DFT (r2SCAN) run on MgZrZn (I4mm, no. 107) finished: real part of the dielectric constant at a wavelength of 633 nm = -2.3, imaginary part of the dielectric function at 633 nm = 18
DFT (r2SCAN) run on NaBeN (Cmce, no. 64) finished: DOS effective mass md* of the conduction band = 0.38 mₑ, Nc at 300 K = 5.9e+18 cm⁻³, splitting between the lowest and second-lowest conduction bands = 1.65 eV, effective mass (holes) = 2.2 mₑ, density-of-states mass md* for holes = 7.7 mₑ, effective valence band density of states (300 K) = 5.4e+20 cm⁻³
DFT (r2SCAN) run on LaY2Ni (Cmcm) finished: average volume per atom = 28.3 Å3/atom
DFT (r2SCAN) run on YPd2 (Cmcm, no. 63) finished: average volume per atom = 18.8 Å3/atom